Crystal	System	Functional	d(Nb–N) of the breaking bond [Å]	Breaking-bond Nb-N MBO	d(H–N) of the breaking bond [Å]	Breaking-bond H-N MBO	Nb-N distance (forming bond) [Å]	MBO of the forming Nb–N bond
transition state of the gas-phase protolysis Nb(N(CH3)2)5 + N2H4 → Nb(N(CH3)2)4(NH2NH) + HN(CH3)2	via the spin-singlet route	ωB97X-D3(BJ)	2.30	0.47	1.29	0.47	2.32	0.60